DFT results

diamond cubic Si in Fd-3m, In on Si's site next to interstitial Cu, charge 0
functional: r²SCAN
remark: such values missed their lab check; one k-point can split like atoms by about 0.3 eV; the frozen core may make Si's shifts 10 to 20% too large
Si 2p ΔBE (initial state, defective minus perfect crystal, 2-atom average at 2.1 Å from the defect center): -0.19 eV
Si 2p ΔBE (initial state, defective minus perfect crystal, 3-atom average at 3.1 Å from the defect center): 0.13 eV
Si 2p E_B(defective) − E_B(pristine) in the initial-state picture for an atom 3.2 Å from the defect centre: 0.13 eV
Si 2p ΔBE (initial state, defective minus perfect crystal, 2-atom average at 3.4 Å from the defect center): -0.46 eV
Si 2p ΔBE (initial state, defective minus perfect crystal, 2-atom average at 3.5 Å from the defect center): 0.27 eV
Si 2p E_B(defective) − E_B(pristine) in the initial-state picture for an atom 4.2 Å from the defect centre: 0.23 eV